Calculated properties

With GGA-PBEsol, we obtain for a (11-20) slab of HfCuNS (R-3m) (thickness t = 9.0 Å) an IP of 5.01 eV. Calculations on Ge substituting for In in Pt7In (Fm-3m) (1 in 4) with r²SCAN yield a near-Fermi-level density of states (DOS, window half-width ≈ 0.4 eV) of 0.976 states/eV per atom. With HISS+SOC, we obtain for a (010) slab of Al2GaSb3 (Cc) (thickness t = 13.0 Å) an IP of 5.23 eV. With GGA-PBEsol, we obtain for Ni9PbGe2 (P-3m1) a volume of 11.7 Å³ per atom. With GGA-PBEsol, we obtain for the (100) surface of RbCu2I3 (Pnma) (13.9 Å film) a specific surface energy of 0.08 J/m². Calculations on a (100) slab of Ge2Si5 (C2/m) (film thickness: 15.7 Å, termination: H) with GGA-PBEsol yield an E_vac − E_CBM of 3.82 eV. Calculations on a (010) slab of Cd6SSe5 (Cmmm) (thickness t = 16.8 Å) with GGA-PBEsol yield a near-Fermi-level density of states (DOS, window half-width ≈ 0.2 eV) of 0.271 states/eV per atom. With PBEsol+SOC, we obtain for a Fe atom occupying a Ga lattice site (site 1 of 3) in Ga2InAs3 (Pmm2) (1/8 substitution) (remark: doubtful: the moment doesn't fit the electron count, so bands are partly filled on this k-mesh) a total spin magnetic moment of the cell of 4.157 μB, a max. atomic spin moment m_s of 3.172 μB and a max. abs. orbital moment on a single atom of 0.113 μB. With GGA-PBEsol, we obtain for InMg4Sr2Ge3 (P-4m2) a near-Fermi-level density of states (DOS, window half-width ≈ 0.4 eV) of 0.255 states/eV per atom. With r2SCAN+D3(BJ), we obtain for a neutral Nb-on-Mo antisite in NbMo2Si6 (C222) (36-atom cell, from the pure elements) an energy of formation of -0.25 eV. Calculations on Cl substituting for Te in 1T-SiTe2 (P-3m1) (1 in 18) with r2SCAN+D3(BJ) yield an energy of substitution of -1.32 eV. With HSE, we obtain for a Rh atom occupying a Sc lattice site in thortveitite-type Sc2Ge2O7 (1/6 substitution) a calculated largest energy gap near the Fermi level of 3.967 eV and a calculated E_LUMO − E_HOMO of 3.967 eV. With HSE, we obtain for neutral antisite Nb on the Al sublattice (site 3 of 5) in Al9MoNb2 (C2/m) (36-atom host supercell, chemical potentials taken from the elemental phases) (remark: doubtful: it includes the strain energy of another functional's geometry) an energy of formation of 2.03 eV. Calculations on Pt2Ti2SSe7 (P3m1) with DFT-LDA yield a near-Fermi-level density of states (DOS, window half-width ≈ 0.4 eV) of 0.373 states/eV per atom. Calculations on the (110) surface of Fe5Co2Pt2Ni (P4mm) (3.8 Å film) with HSE yield a calculated bandgap of 0.00 eV. Calculations on AgPdS4 (P2/c) with r2SCAN+SOC yield a near-Fermi-level density of states (DOS, window half-width ≈ 0.4 eV) of 0.511 states/eV per atom. With HSE, we obtain for a vanadium atom occupying a Mn lattice site in AlMn (Pm-3m) (1/16 substitution) a near-Fermi-level density of states (DOS, window half-width ≈ 0.4 eV) of 0.336 states/eV per atom, a spin polarisation in the vicinity of the Fermi level of -45.12 %, a total spin magnetic moment of the cell of 57.16 μB and a max. atomic spin moment m_s of 3.922 μB. With HISS, we obtain for a neutral Cu vacancy (6-fold site) in ZnCu2O4 (R3m) (28 atoms/cell) a near-Fermi-level density of states (DOS, window half-width ≈ 0.4 eV) of 0.178 states/eV per atom. Calculations on Ru2SmP2 (I4/mmm) with r²SCAN yield a near-Fermi-level density of states (DOS, window half-width ≈ 0.4 eV) of 0.931 states/eV per atom, a spin polarisation in the vicinity of the Fermi level of 64.80 % and a max. atomic spin moment m_s of 5.370 μB. With WC, we obtain for a (0001) slab of GaCo2Ge2 (P-3m1) (thickness t = 4.7 Å) a near-Fermi-level density of states (DOS, window half-width ≈ 0.2 eV) of 0.755 states/eV per atom. Calculations on a (100) slab of In3Ni (P42/mnm) (thickness t = 10.1 Å) with HSE (remark: doubtful: it includes the strain energy of another functional's geometry) yield a specific surface energy of 0.77 J/m². With r²SCAN, we obtain for a neutral Sb vacancy (site 1 of 4) in Al3GaSb4 (P3m1) (32 atoms/cell) (remark: doubtful: the moment doesn't fit the electron count, so bands are partly filled on this k-mesh) a total spin magnetic moment of the cell of 0.891 μB and a max. atomic spin moment m_s of 0.056 μB. Calculations on Hg4TeSO8 (P2) with r2SCAN+D3(BJ) yield a calculated bandgap of 1.50 eV. Calculations on Ru5Pt3Al8 (Pm-3m) with LAK yield an alloy formation enthalpy from the Pm-3m parent compounds RuAl and PtAl of -158.1 meV atom⁻¹.